When Mg3AgAu6 [P21/m] is calculated with DFT-r2SCAN, the minimum magnesium–gold bond distance d_min is 2.77 angstrom, the minimum silver–gold bond distance d_min is 2.84 angstrom and the nearest-neighbour spacing d(Au–Au) is 2.86 angstrom. We ran DFT-r2SCAN on ordered Hf0.75Zr0.25Co2 [R3m, #160] and found that its nearest-neighbour spacing d(Co–Co) is 2.44 angstrom, its minimum hafnium–cobalt bond distance d_min is 2.85 angstrom and its minimum zirconium–cobalt bond distance d_min is 2.86 angstrom. When Hf1 Te4 Ti2 [C2/m, #12] is calculated with r²SCAN+rVV10, the minimum titanium–tellurium bond distance d_min is 2.74 angstrom and the minimum hafnium–tellurium bond distance d_min is 2.86 angstrom. We ran r²SCAN+U on Ag2 Cl9 Cs3 Pu1 [P-3m1, #164] and found that its minimum silver–chlorine bond distance d_min is 2.59 angstrom, its minimum plutonium–chlorine bond distance d_min is 2.65 angstrom and its minimum cesium–chlorine bond distance d_min is 3.58 angstrom. We ran DFT-r2SCAN on Rh1 Sn1 Ti1 [P-62m, #189] and found that its minimum rhodium–tin bond distance d_min is 2.67 angstrom and its minimum titanium–rhodium bond distance d_min is 2.82 angstrom. We ran DFT-r2SCAN on Sr6Ag5Ga [Immm] and found that its minimum strontium–gallium bond distance d_min is 3.34 angstrom and its minimum strontium–silver bond distance d_min is 3.36 angstrom. When BiCdSe2Cl [C2/m] is calculated with r²SCAN+rVV10, the minimum cadmium–selenium bond distance d_min is 2.69 angstrom, the minimum cadmium–chlorine bond distance d_min is 2.73 angstrom and the minimum bismuth–selenium bond distance d_min is 2.74 angstrom. We ran DFT-r2SCAN on LaBiO2S [P21/m] and found that its minimum bismuth–oxygen bond distance d_min is 2.21 angstrom, its minimum lanthanum–oxygen bond distance d_min is 2.39 angstrom and its minimum lanthanum–sulfur bond distance d_min is 2.91 angstrom. We ran r²SCAN+rVV10 on Br2 Cl2 Rb6 Se1 [C2/m, #12] and found that its minimum rubidium–chlorine bond distance d_min is 3.23 angstrom, its minimum rubidium–selenium bond distance d_min is 3.23 angstrom and its minimum rubidium–bromine bond distance d_min is 3.44 angstrom. We ran DFT-r2SCAN on Pd15 Sn4 Ti1 [P4/mmm, #123] and found that its nearest-neighbour spacing d(Pd–Pd) is 2.73 angstrom, its minimum titanium–palladium bond distance d_min is 2.73 angstrom and its minimum palladium–tin bond distance d_min is 2.81 angstrom. When K1 Mn1 Te3 V1 [P2_1/m, #11] is calculated with r²SCAN+rVV10, the minimum manganese–tellurium bond distance d_min is 2.63 angstrom, the minimum vanadium–tellurium bond distance d_min is 2.65 angstrom and the minimum potassium–tellurium bond distance d_min is 3.50 angstrom. When Al2 Hf1 Mn1 [Cmcm, #63] is calculated with DFT-r2SCAN, the minimum manganese–aluminum bond distance d_min is 2.52 angstrom and the minimum hafnium–manganese bond distance d_min is 2.77 angstrom.